{"formula": "thermal ALD growth of molybdenum on the Mo(321) surface from sequential pulses of Mo((CH3)3CN)2(N(CH3)2)2 and then HCOOH", "case": "doses: 10 Pa for 2 s then 100 Pa for 10 s, with 5 s purges", "xc": "a mean-field microkinetic model on rev-vdW-DF2 (worse than guessing on published processes)", "remark": "this model missed its lab check; every site acts as a step edge in the model; the model has no sink for the precursor's carbon, so any that stays limits growth; saturation is unsure, as dense layers rebuild the surface; no growth of Mo, with solid MoO2 favoured; that may be false, as this functional puts deposition too far uphill", "net Mo growth per cycle (300 °C) [atoms/nm²]": 0.12}